Computed values

MoB4 (Immm, #71), (110) face, film 10.2 angstroms in thickness by DFT (PBE) => work function 5.03 eV
Ge3Si (P3m1) by AM05 (remark: doubtful: it includes the strain energy of another functional's geometry) => energy of formation 0.04 eV/atom
KCuMnS2 (I-4m2, #119) by DFT (PBEsol) => energy of formation -0.72 eV/atom
Zn2SeTe (R3m, #160), neutral Se monovacancy, 28-site supercell, all Δμ = 0 relative to the elemental phases by r2SCAN meta-GGA => defect formation energy 3.65 eV
Si3C, slab cut parallel to the (11-20) plane, thickness of about 8 Å, with substitution of the outermost Si by Sn by DFT (PBE) => density of states within about 0.2 eV of the Fermi level 0.264 states/eV per atom
Na2Ta4O11 (R-3c, #167), Li-for-Na substitution, 1-in-4 replacement by DFT (PBEsol) => substitution energy 0.02 eV
HfTiO4 (P2_1/m, #11), (010) face, film 3.6 angstroms in thickness by DFT (PBE) (remark: doubtful: the cells may differ in a second way, such as a distortion that only some of them made, so their differences needn't come from the stated change) => surface energy 0.43 J/m2
Pb3ZrTi2O9 (Pmm2, #25), neutral Zr-on-Pb antisite (site 2 of 2), 30-site supercell, all Δμ = 0 relative to the elemental phases by SevenNet-l3i5 (machine-learned potential) => defect formation energy -2.83 eV
KO3Br (R3m, #160), (11-20) face, film 17.8 angstroms in thickness by DFT (PBEsol) => surface energy 0.16 J/m2
In2Ga6P6AsSb (Cm, #8) by DFT (PBE) => energy of mixing from In8P6AsSb and Ga8P6AsSb in the Cm structure 20.52 meV/atom
AgRh (P4/mmm, #123) by LAK (remark: doubtful: the cell and its end members may not have kept one structure) => energy of mixing from Rh and Ag in the Fm-3m structure 243.0 meV/atom
Si2CGe (R3m, #160) by PBEsol+D3(BJ) => density of states within about 0.2 eV of the Fermi level 0.112 states/eV per atom
Ti2Zr3N5 (Immm, #71) by PET-OMat-S (machine-learned potential) => energy of formation -1.76 eV/atom
InAlSb2 (P3m1, #156), neutral In monovacancy (site 1 of 3), 36-atom supercell by DFT (PBEsol) => mean outward shift of the defect site's first shell of neighbours -0.522 Å, largest shift of a host atom 0.534 Å
Hf3Rh3SiGe2 (P-6, #174) by r2SCAN meta-GGA (remark: doubtful: the cell and its end members may not have kept one structure) => energy of mixing from HfRhGe and HfRhSi in the P-62m structure -1.266 meV/atom
Ba4Zr3SnO12 (P4/mmm), neutral O vacancy (site 2 of 5), 40-atom cell, from the pure elements by DFT (PBEsol) => defect formation energy 6.54 eV